DFT results

compound	symmetry	system	method	remark	surface energy per unit area [J m-2]	lab value
CaPt2In	P63/mmc	(10-10) surface, 11.8 Å film	r2SCAN+SOC	-	1.32	-
SrHfPt(100) slab	P4/nmm	slab thickness = 11.7 Å	LDA	doubtful: it includes the strain energy of another functional's geometry	1.47	-
Ni2CuSb(110) slab	Fm-3m	slab thickness = 4.2 Å	r2SCAN	-	1.11	-
Ag2CuIn4	C2/m	(001) surface, 10.5 Å film	LDA	doubtful: it includes the strain energy of another functional's geometry	0.81	-
YScAs	P4/nmm	(100) surface, 10.2 Å film	HSE06	doubtful: it includes the strain energy of another functional's geometry	1.23	-
LaYInGa(110) slab	F-43m	slab thickness = 7.9 Å	r2SCAN+SOC	-	0.96	-
LiMnF4(010) slab	P21/c	slab thickness = 7.0 Å	r2SCAN+rVV10	-	0.58	-
ScZr2Co(110) slab	Pnma	slab thickness = 7.6 Å	PET-OMAD-S (machine-learned potential)	-	1.65	-
BaYNO(100) slab	Pca21	slab thickness = 7.1 Å	PBEsol	-	0.83	-
Pd	Fm-3m	(111) surface, 13.4 Å film	MACE-MPA-0 (machine-learned potential)	-	1.35	Pd (fcc, Fm-3m): mean surface energy = 2.1 J/m²
TiCo3	I4/mmm	(100) surface, 5.3 Å film	MEAM (force field)	-	2.66	-
RbAgS3(001) slab	C2/c	slab thickness = 7.0 Å	LDA	doubtful: it includes the strain energy of another functional's geometry	0.22	-
ZrTaIr2	P4/mmm	(110) surface, 8.4 Å film	PBEsol	-	2.62	-
MgSc3In2	P-3m1	(10-10) surface, 4.3 Å film	HSE06	doubtful: it includes the strain energy of another functional's geometry	1.26	-
Mo4BSi(110) slab	P4/mcc	slab thickness = 8.1 Å	HSE12s	doubtful: it includes the strain energy of another functional's geometry	3.05	-
Hf2PdSi2(100) slab	C2/m	slab thickness = 8.9 Å	HSE06	doubtful: it includes the strain energy of another functional's geometry	2.22	-
Hf2VC3(110) slab	I4/mmm	slab thickness = 9.0 Å	LDA	doubtful: it includes the strain energy of another functional's geometry	1.65	-
ZrRhGa(10-10) slab	P-62m	slab thickness = 6.2 Å	r2SCAN+SOC	doubtful: it includes the strain energy of another functional's geometry	2.14	-
Ti4C2PSe(11-20) slab	P-6m2	slab thickness = 4.8 Å	SOGGA	doubtful: it includes the strain energy of another functional's geometry	2.51	-
rhombohedral CaC6(10-10) slab	-	slab thickness = 6.2 Å	r2SCAN	-	2.55	-
Ba2O(100) slab	P4/nmm	slab thickness = 7.6 Å	PBEsol	-	0.32	-
AgAsO3(11-20) slab	R-3	slab thickness = 9.8 Å	HSE06	doubtful: it includes the strain energy of another functional's geometry	0.35	-
Cs4BeP2(11-20) slab	R-3m	slab thickness = 6.0 Å	HSE06	-	0.15	-
C14 Laves phase ScTc2(10-10) slab	P63/mmc	slab thickness = 4.5 Å	WC	doubtful: it includes the strain energy of another functional's geometry	2.45	-
Cu2SiTe3(010) slab	Cc	slab thickness = 6.2 Å	LDA	doubtful: it includes the strain energy of another functional's geometry	0.38	-
YAgAl	P-62m	(10-10) surface, 18.6 Å film	PET-MAD-S 1.6 (machine-learned potential)	-	1.37	-
HfPdCuSi2	I-4m2	(100) surface, 3.8 Å film	r2SCAN+D3(BJ)-ATM+SOC	doubtful: it includes the strain energy of another functional's geometry	2.12	-
Zr3Ag5(110) slab	P4/mmm	slab thickness = 7.1 Å	r2SCAN	-	1.34	-
Ca2LaIr(010) slab	Pnma	slab thickness = 4.8 Å	HSE06	doubtful: it includes the strain energy of another functional's geometry	0.55	-
PtPd2Te6(10-11) slab	R-3	slab thickness = 11.3 Å	HISS	doubtful: it includes the strain energy of another functional's geometry	0.56	-
Nb8In	I4/mmm	(110) surface, 20.8 Å film	r2SCAN+rVV10	-	2.85	-
Cs3Rb2I5(100) slab	C2/m	slab thickness = 15.3 Å	PBEsol	-	0.22	-